Computed values

[ωB97M-V/SMD//B3LYP-D4] intermediate in the aqueous cleavage of the Ga-N bond of GaF2(H2O)-NHGa(OH)2(H2O) (a cluster model of GaN) by H2O2 (keeping its O-O bond), 3 further explicit waters, etchant at 1 mol/L, a path on which the metal first binds the new group; at this point: with the bond whole and a new group other than water on the metal: Ga-N Wiberg bond order (bond to the leaving group) = 0.51, intrinsic atomic orbital charge on the central Ga = 1.38 e, intrinsic atomic orbital charge on the leaving N = -0.95 e
[ωB97M-V/SMD//B3LYP-D4] intermediate (IM) on the aqueous-phase pathway for Ga–N bond breaking by HCl in the Ga(OH)F(H2O)-NHGa(OH)2(H2O) cluster model of GaN, 3 further explicit waters, etchant at 1 mol/L, its parts already together, a path on which the metal first binds the new group; at this point: with the bond whole and a new group other than water on the metal: Ga-N Wiberg bond order (bond to the leaving group) = 0.55, intrinsic atomic orbital charge on the central Ga = 1.26 e, intrinsic atomic orbital charge on the leaving N = -0.95 e, Ga-Cl Wiberg bond order (new bond) = 0.85
[ωB97M-V/SMD//B3LYP-D4] Ga-N cleavage TS with OH⁻ in water, GaCl2(H2O)-NHGa(OH)2(H2O) cluster model of GaN, 3 further explicit waters, etchant at 1 mol/L, hydrolysis; at this point: Ga-N breaks: Ga-N Wiberg bond order (bond to the leaving group) = 0.12, intrinsic atomic orbital charge on the central Ga = 1.03 e, intrinsic atomic orbital charge on the leaving N = -0.99 e